| Compound | Space group | Functional | Result |
|---|---|---|---|
| Ir1 La1 P1 Rh1 Sn1 | #129 | HSE06 hybrid DFT | theoretical energy gap including spin-orbit interaction 0.00 eV |
| Ga2 Ni2 Pr3 | #57 | r2SCAN meta-GGA | principal component of the electric field gradient at the nickel site 6.39 ×10²¹ V/m²; η of the EFG at Ni 0.07; magnitude of the Ni quadrupole coupling constant 25.0 MHz; highest pure quadrupole resonance frequency of nickel 12.5 MHz |